First-principles data

Ag2ScGaSe4 (space group I-4, tetragonal) by PET-MAD-S 1.6 (machine-learned potential) -> frequency of the lowest Γ-point optical mode (negative values denote imaginary frequencies) 23.39 cm-1
zinc blende cadmium selenide (space group F-43m, cubic), -1.5% equibiaxial strain in (111) by PBE0 -> calculated E_g (direct) 1.873 eV; vs measured: unstrained CdSe (sphalerite, F-43m): band gap = 1.7 eV (300 K, direct)
In2PSb (space group R3m), at 6 GPa by WC -> N(E) within ~0.2 eV of E_F 0.040 states/eV per atom
magnesium boron nitride (Mg3BN3) (space group P4/mmm, tetragonal), uniaxial strain ε = +1.2% along [001] by LDA -> strain energy 1.177 meV atom⁻¹, uniaxial normal stress (compression negative) 3.125 GPa